Simulation summary

Formula  System  Functional  Remark  Thermodynamic charge-state transition energy (0/-1) measured from the valence band top of 4H-SiC [eV]
V_Si close to the interface between nitrided SiO₂ and the polar faces of 4H-SiC  3.8 Å into the 4H-SiC from interface 2, the C face, (000-1), of 4H-SiC against nitrided SiO2, at a site bonded to 4 C  r²SCAN  one site in one model; a metastable level in HSE06; the defect moves or rebonds away from this site; the same calculation in HSE06 missed its lab check  1.13